Within PET-MAD-S 1.6 (machine-learned potential), CaPdAu6 (No. 139) is found to have a C44 of 36.84 GPa, a VRH Poisson's ratio of 0.395, a polycrystalline P-wave velocity of 3.078 km s⁻¹, a transverse wave speed c_T in a polycrystalline solid of 1.284 km s⁻¹ and a θ_D from elastic constants of 164.4 K.
La2GaSi3 (No. 5) was studied in HSE06 hybrid DFT, where its density of states within about 0.4 eV of the Fermi energy equals 0.313 states/eV per atom.